| crystal | space group | system | theory | remark | highest optical phonon frequency at Γ [cm-1] |
|---|---|---|---|---|---|
| Si5CGe4 | I-4m2 | - | HSE03 | without LO-TO splitting | 572 |
| Ga4AlN5 | I-4m2 | 2 GPa | r2SCAN meta-GGA | without LO-TO splitting | 792 |
| Ba2CaSeO6 | Fm-3m | - | PET-OMAD-S (machine-learned potential) | without LO-TO splitting | 703 |
| In4GaAs3Sb2 | R3m | +1% biaxial strain parallel to (11-20) | SOGGA | without LO-TO splitting | 215 |